* TiAl3 (space group I4/mmm), Si migration by the vacancy mechanism, on Al's site, paired with a vacancy of Al: RPBE on r2SCAN geometries (remark: not checked against measurements) impurity–vacancy binding energy (positive if attractive) 0.08 eV
* monoclinic (P21/c) ZrO2 with Y on 3.12% of cation sites and F on 1.56% of anion sites, stress-free, one quasi-random Zr31YO63F cell: r²SCAN (remark: not checked against measurements) orientationally averaged ε∞ 4.79
* H:Si0.5Ge0.5(100)-(2×1) with both atoms of every dimer singly H-terminated, O atom (bonded to 2 O) of intact adsorbed O3, coverage 0.82 per nm²: r2SCAN+rVV10 (remark: one random arrangement of the alloy; at best metastable, as a reacted form is lower; a bond of the surface opens) min. O-O bond distance 1.47 Å, longest O-O bond distance 1.48 Å, height z (z = 0 at the top heavy atom of the adsorbate-free surface) 2.1 Å
* gaseous Ti(NH2)3(NMe2)⁺, doublet, cation of: triamido(dimethylamido)titanium: ωB97X-D3(BJ) highest Hirshfeld spin population of any NH2 group 0.04, Hirshfeld spin population on the dimethylamido ligand 0.93
* amorphous InGaZnO4 of low density (5.53 g/cm³), Zn atom (neighbours O at 1.93, 1.95 and 1.98 Å; H at 1.70 Å; nearest metal Ga at 3.07 Å; 1.7 Å from the defect) at an O vacancy holding two H (charge 0; as two H on metals; the missing O was bonded to 2 In and 1 Zn; nearest metals In at 2.0 Å, Zn at 2.1 Å, In at 2.1 Å, Zn at 3.6 Å and Zn at 3.6 Å): LAK on r2SCAN geometries (remark: such values missed their lab check; a learned potential made the glass) C_Q(⁶⁷Zn) -6.3 MHz, EFG tensor asymmetry 0.88
* CH adlayer on the Si-terminated C49-TiSi2(021) surface (a < c < b), 1.36 nm² cell: optB88-vdW//rev-vdW-DF2 (remark: not checked against measurements; the surface itself rearranges) mean formation energy per adsorbate at 9.6 per nm², against CH4(g) and H2(g) 1.37 eV, mean formation energy per adsorbate at 11.1 per nm², against CH4(g) and H2(g) 1.43 eV, mean formation energy per adsorbate at 11.8 per nm², against CH4(g) and H2(g) 1.51 eV
* N on O's site in amorphous In-Ga-Zn oxide (In:Ga:Zn = 2:3:1), at an O site originally bonded to Ga at 1.87 Å, In at 2.12 Å, In at 2.14 Å, Fermi level at the conduction band minimum, against ½N2 and ½O2: r²SCAN (remark: a learned potential made the glass; not checked against measurements, and a related check on crystals missed; one site in one model) energy required to form the defect in charge state +1 5.04 eV, energy required to form the defect in charge state -1 4.07 eV
* Cl-atom loss on electron ionization of gaseous GaFCl2 (products: GaFCl⁺ + Cl + 2 e⁻): r2SCAN-D4//ωB97X-D3(BJ) (remark: not checked against measurements) 0 K thermochemical limit for the reaction 12.84 eV
* gas-phase reaction LiCp + H2O → Li(OH) + CpH: PBE0-D3(BJ) (remark: not checked against measurements) reaction enthalpy at 298 K 93.1 kJ mol⁻¹, entropy of reaction, ΔS_rxn (T = 298 K, P = 1 bar) 23 J/(mol K)
* GaAs (space group F-43m, no. 216), hexagonal stacking inclusion, four layers thick, on (111), both faces together: LDA on r2SCAN geometries electron potential-energy step across the fault, towards the cation face -0.014 eV
* transition state of the gas-phase silylation MoO2(acac)2 + Si2H6 → MoO2(SiH3)(acac) + SiH3OC(CH3)(CHC(CH3)(O)), singlet path; acac: acetylacetonate: ωB97X-D3(BJ) Mo-O distance (breaking bond) 2.18 Å, MBO(Mo–O) for the breaking bond 0.37, length of the Si-Si bond being cleaved 2.37 Å, breaking Si···Si Mayer bond order 0.88, incipient Mo–Si bond distance 3.20 Å, Mo–Si Mayer bond order (forming bond) 0.24
* gaseous C5Me5, name: pentamethylcyclopentadienyl radical: r2SCAN-D4//ωB97X-D3(BJ) (remark: this method's mean absolute error is over its lab check's limit) electron affinity (adiabatic) 1.16 eV
* dissociative electron attachment to gas-phase WSF2 yielding WSF⁻ + F: ωB97M-V//ωB97X-D3(BJ) (remark: not checked against measurements; a ground state's spin is unsure) 0 K thermochemical limit for the reaction 3.97 eV
* CHCHCHCHC(C)O(a) → CCHCHCHC(C)O(a) + H(a) on the Ir(211) facet: harmonic transition-state theory on rev-vdW-DF2 (remark: this method missed its lab check on barriers) log₁₀ of the forward rate constant kf (s⁻¹) at 200 °C 5.6, log₁₀ of the forward rate constant kf (s⁻¹) at 300 °C 6.8, log₁₀ of the forward rate constant kf (s⁻¹) at 400 °C 7.7, common logarithm of the rate constant of the back reaction in s⁻¹ per site, at 300 °C and unit coverages 5.0
* wet-etch reaction in which aqueous OH⁻ cleaves the Si-N bond of SiH2(NH2)-NHSiH3 (a molecular model of polysilazane or H-rich nitride), 3 further explicit waters, etchant at 1 mol/L, associative path: ωB97M-V/SMD//B3LYP-D4 (remark: this method missed its lab check; the change with temperature is unreliable; ωB97M-V's Si-N barriers are far below those from measured etch rates) Gibbs free energy barrier at 80 °C (largest rise from the reactants or any preceding minimum) 61.2 kJ mol⁻¹, log10 of the reaction rate per bond in 1/s from the Eyring equation at 80 °C with 1 M etchant 3.8
* gaseous MnBr: PBE0-D3(BJ) energy of the broken-symmetry quintet relative to the septet 63.5 kJ/mol
* bare RuAl (110) substrate, Ru atom (in C8H10O2Ru; bonded to 6 C, and to 2 Al of the surface) of reacted tricarbonyl(2,3-dimethylbutadiene)ruthenium (split into C8H10O2Ru (on Al and Ru) and CO (on Ru)), coverage 1.00 per nm²: PBEsol ΔSCF on r2SCAN+rVV10 geometries (remark: its lab check passed, but had no case like this; other products may be lower; less sure for a transition metal in a compound) ruthenium 3d5/2 core-electron binding energy shift (ΔCEBE) from the same level in the substrate 1.04 eV
* alpha-quartz GeO2 (space group P3121), vacancy of O next to a vacancy of O, charge +1, spin 1/2, about C1 symmetry, nucleus: Ge with 4 O at 1.70 to 1.92 Å, part of the defect, 4.74 Å from the atom with the most spin: DD-PBE0 on HSE06 geometries (remark: this charge is never the stable one) nuclear quadrupole coupling constant CQ of ⁷³Ge -67.0 MHz, Voronoi atomic spin population ρ 0.000 electrons
* Cu (space group Fm-3m, no. 225), interstitial S at the 60° dislocation with Burgers vector b = 1/2⟨110⟩, Burgers vector 1/2⟨110⟩, line along ⟨110⟩, glide plane (111), one defect per 7.6 Å of line: GGA-PBEsol distance between S and its closest neighboring atom at the core 2.15 Å, Loewdin partial charge of the sulfur atom at the dislocation core -0.66 e, distance r from the core center, most stable site 2.6 Å, ΔV/V (Voronoi) of its most favorable site in the clean core 2.1 %
* gas-phase dissociation GaMe(SH) → GaMe + SH: CCSD(T)//ωB97X-D3(BJ) (remark: not checked against measurements) bond cleavage energy at 0 K 1.98 eV
* the reaction acac* + CH3CH2OH* → Hacac* + CH3CH2O* on Ni(111), Hacac: acetylacetone (enol), acac: acetylacetonate: harmonic transition-state theory on optB88-vdW//rev-vdW-DF2 (remark: the same calculation in rev-vdW-DF2 missed its lab check on barriers) common logarithm of the rate constant of the back reaction in s⁻¹ per site, at 300 °C and unit coverages 11.0
* amorphous indium gallium zinc oxide with an atomic ratio of In:Ga:Zn = 1:2:1, Zn atom (bonded to 3 O; to 4 O without the defect; 1.59 Å from the defect) at an O vacancy (charge 0; the missing O was bonded to 2 Ga and 1 Zn; nearest metals Zn at 1.6 Å, Ga at 1.6 Å, Ga at 1.6 Å, Ga at 3.1 Å and Ga at 3.3 Å): r²SCAN (remark: such values missed their lab check; a learned potential made the glass) C_Q(⁶⁷Zn) 12.9 MHz, EFG tensor asymmetry 0.88
* SiC (space group P63mc), Cu on Si's site at the Si core of the basal 90° Shockley partial, 4H polytype, Burgers vector 1/3⟨1-100⟩, line along ⟨11-20⟩, glide plane (0001), core structure: glide set, with the double-period reconstruction, one defect per 12.3 Å of line: r²SCAN (remark: this method missed its lab check in Si; the clean core has a lower form, which was corrected for) binding energy to the dislocation (positive = attractive) for a mid-gap Fermi level, charge state 0 at the core and -1 in the bulk 2.45 eV, Eb to the dislocation (q = +1, Eb > 0 attractive) 3.42 eV, Eb to the dislocation (q = 0, Eb > 0 attractive) 2.79 eV, Eb to the dislocation (q = -1, Eb > 0 attractive) 2.46 eV, Eb to the dislocation (q = -2, Eb > 0 attractive) 1.70 eV
* Mg_Ga–O_N complex at the 180° domain wall lying in the (21-30) plane of wurtzite GaN, an IDB* with a kink every 2½ cells, whose step moves those kinks, charge 0, defect at (0.333, 0.667, 0) and (-0.333, 0.333, 0) of the non-polar parent's cell, one defect per 87 Å² of wall: PBEsol on r2SCAN+rVV10 geometries (remark: not checked against measurements) highest overall energy barrier for domain-wall motion past the defect in the easier direction 1.358 eV, highest overall energy barrier for domain-wall motion past the defect in the harder direction 1.392 eV, domain-wall propagation barrier in the absence of the defect, at equal wall area 1.095 eV